DFT (r2SCAN) gives a neutral Si vacancy (site 3 of 6) in SnSi6 in C2/m (42-atom cell, Sn-rich) a formation enthalpy of 2.32 eV. SevenNet-0 (machine-learned potential) predicts that the Ti-Mn-Fe-Pd compound Ti8MnFe5Pd2 in I4/mmm has a formation energy of -0.49 eV/atom. r2SCAN+SOC predicts that the (100) face of Ti4MoC4 (titanium molybdenum carbide) in I4/m (6.8 Å thick) has a workfunction of 3.79 eV. optB88-vdW gives a selenium-for-phosphorus substitution (SeP) (site 4 of 4) in ordered In0.4Ga0.6P0.8Sb0.2 in Cm (1 of 12 replaced) (remark: doubtful: it includes the strain energy of another functional's geometry) a substitution energy of 0.18 eV. hybrid DFT (HSE06) gives a neutral calcium-on-nickel antisite (CaNi) in Ca-Ni-In compound CaNi2In2 in I4/mmm (25-site supercell) a density of states N(E) averaged over approximately EF ± 0.4 eV of 0.460 states/eV per atom. DFT (PBEsol) gives a neutral O vacancy (site 4 of 5) in Lu2AlNbO7 in Cm (33-atom cell, from the pure elements) a formation enthalpy of 6.01 eV. HSEsol gives LuVO3 perovskite a calculated bandgap energy of 2.30 eV. hybrid DFT (HSE06) predicts that the neutral sulfur vacancy (VS) in ordered ZnS0.25Se0.75 in Cm (32-site supercell) has a mean radial shift ⟨Δr⟩ of the defect's first neighbours (negative if inward) of -0.185 Å and a largest displacement magnitude among host-lattice atoms of 0.594 Å. DFT (r2SCAN) predicts that the (100) face of Y2S2Se in Immm (12.0 Å thick) has an ionization energy of 4.96 eV. MS-PBEl gives the neutral zinc vacancy (VZn) (next to 2 Co) in Zr-Co-Zn compound ZrCoZn4 in Pmma (24-site supercell) a density of states N(E) averaged over approximately EF ± 0.4 eV of 0.559 states/eV per atom. DFT (r2SCAN) predicts that a neutral Cr-on-Sn antisite in CrSnO4 in I-4m2 (30-atom cell) has a density of states N(E) averaged over approximately EF ± 0.4 eV of 0.209 states/eV per atom, a spin polarization ratio near the Fermi energy of 100 %, a total spin moment per cell of 12 μB and a largest on-site spin moment of 1.993 μB. r2SCAN+SOC gives the Zr-Nb-Mo compound ZrNbMo in Imma (remark: doubtful: it includes the strain energy of another functional's geometry) a formation energy of -0.08 eV/atom.